DFT (PBEsol) gives the (010) surface of Cs2LiSb (space group Cmcm) (21.8 Å film) a computed Eg^dir of 0.307 eV.

rSCAN gives Y2Ga2Se(11-20) surface (space group R-3m, #166) (8.2 Å slab) a density of states within about 0.2 eV of the Fermi energy of 0.465 states/eV per atom.

DFT (PBEsol) gives Ba4SbBr5 (space group C2/m, #12) an average volume per atom of 39 Å^3/atom.

r²SCAN+SOC predicts that Zn substituting for Mg in Sr2MgIr4Ge3 (space group P-4m2) (1 in 4) (remark: doubtful: it includes the strain energy of another functional's geometry) has an energy of substitution of 0.1 eV.

MS-PBEl gives TiMoB4 (space group P6/mmm, #191) a density of states within about 0.4 eV of the Fermi energy of 0.342 states/eV per atom.

DFT (r2SCAN) predicts that a substitutional sulfur impurity at the chlorine site (S_{Cl}) in Cs2SeF4Cl2 (space group I4/m, #87) (1/8 substitution) has a computed maximum bandgap in the neighbourhood of the Fermi energy of 2.088 eV and a computed HOMO-LUMO gap of 0.831 eV.

DFT (r2SCAN) predicts that a substitutional gallium impurity at the boron site (Ga_{B}) (9-fold site) in Fe3B4 (space group Immm, #71) (1/20 substitution) has a lattice parameter a of 2.926 angstrom, a lattice parameter b of 3.004 angstrom, a lattice constant c of 12.88 angstrom, a mean distance between the dopant and its 2 nearest neighbours of 2.038 angstrom and a relative change in volume per atom of 4.466 %.

DFT (PBEsol) predicts that a substitutional aluminum impurity at the niobium site (Al_{Nb}) in NbIr (space group P4/mmm, #123) (Al doping level: 25%) has a density of states within about 0.4 eV of the Fermi energy of 0.689 states/eV per atom.

HSE12s predicts that a neutral missing aluminum atom (v_{Al}) (5-fold site) in Sr2ZnGa4Al3 (space group P-4m2, #115) (30-atom simulation cell) has a density of states within about 0.4 eV of the Fermi energy of 0.284 states/eV per atom.

hybrid DFT (HSE06) predicts that IrSbTe (space group Pca2_1, #29) has a density of 11.17 g cm⁻³, a ⟨dNN⟩ of 2.647 angstrom, a lattice parameter a of 6.402 angstrom, a lattice parameter b of 6.410 angstrom, a lattice constant c of 6.399 angstrom and a mean separation ⟨d⟩ between antimony and its 4 closest neighbors of 2.677 angstrom. As measured, IrSbTe (pyrite type, P213) has a density of 11.2 g/cm³ (298 K, ordered, X-ray density).

r²SCAN-L predicts that BiTeSe4 (space group P-1, #2) (remark: doubtful: it includes the strain energy of another functional's geometry) has a formation energy of -0.1 eV atom⁻¹.

HSEsol gives NaO (space group Immm, #71) a computed band gap of 3.9 eV.

DFT (r2SCAN) predicts that a neutral missing magnesium atom (v_{Mg}) (next to 3 Ga and 6 Mg) in BaMg3Ga2 (space group P-1, #2) (36-atom simulation cell) has an average outward displacement of the defect's nearest neighbors of -0.053 angstrom and a largest host-atom relaxation distance of 0.310 angstrom.

HSE03 gives Ni5Si(010) surface (space group Pmmn, #59) (10.9 Å slab) a computed band gap of 0.0 eV.

MACE-MPA-0 (machine-learned potential) predicts that Cu3NiO4 (space group Fmmm) has an average volume per atom of 11 Å^3/atom.

DFT (PBEsol) gives Mg2CuAs2O8 (space group P-1, #2) (remark: doubtful: two programs disagree under PBEsol) an effective mass of electrons of 6.53 m_e.

DFT (PBEsol) gives Sr2Rh (space group Fm-3m) a density of states within about 0.2 eV of the Fermi energy of 0.956 states/eV per atom and a Fermi velocity averaged over the Fermi surface of 3.308 10⁵ m/s.

DFT (r2SCAN) predicts that a (110) film of VFeGa (with a thickness of about 10 Å) has a vacuum work function of 4.7 eV.

DFT (r2SCAN) predicts that Ti substituting for Ge in Hf3Ge2 (space group P4/mbm) (1 in 12) has a density of states within about 0.4 eV of the Fermi energy of 0.609 states/eV per atom.

hybrid DFT (HSE06) gives La3ZnIn2(10-10) surface (space group P-3m1, #164) (4.7 Å slab) a vacuum work function of 3.0 eV.

DFT (PBEsol) predicts that a (10-11) film of AuAg4 (roughly 10 Å in thickness, a {733} face of the cubic parent, outermost silver substituted with indium) has a computed band gap of 0.0 eV.

DFT (PBEsol) predicts that Ag3In2Sn2 (space group C2/m) has a bulk modulus B of 63 GPa.

r²SCAN+rVV10 gives ordered GeSe0.5Te0.5 (space group Pmc2_1, #26) an effective mass of electrons of 0.24 m_e.

DFT (r2SCAN) gives a neutral Ni vacancy in FrNiBr3 (space group P63/mmc) (30-atom cell) a net spin magnetisation per cell of 8 μB and a maximum atom-resolved spin moment of 1.523 μB.